Simulation summary

At the r2SCAN level, RbBr2Cl in No. 160 shows a calculated Kane energy at the minimum direct band gap of 0.00 eV.